First-principles data

bare TiN(100), reaction Ru(tmm)(CO)3 → Ru(tmm)(CO)2* + CO* (Ru(tmm)(CO)3 = tricarbonyl(trimethylenemethane)ruthenium) at a full inhibitor layer of diethyl sulfide (bound by Et2S → C2H5S* + C2H5*; 2.2 per nm²), less one molecule per cell,, 1.78 nm² cell, gas at 10 Pa / transition-state theory on r²SCAN+rVV10 (remark: not checked against measurements; from a constrained structure, not a true saddle; the product can fall back, so it assumes a further step that takes 1 s; with estimated vibrations) / base-10 logarithm of the per-site net rate in s⁻¹ at 150 °C, assuming no competing reactions: -1.9 / base-10 logarithm of the per-site net rate in s⁻¹ at 250 °C, assuming no competing reactions: -4.1 / base-10 logarithm of the per-site net rate in s⁻¹ at 350 °C, assuming no competing reactions: -5.6